Computed values

Compound	Space group	Functional	Bulk modulus K [GPa]
rhombohedral YTi6Sn4	#166	PET-OMat-S (machine-learned potential)	95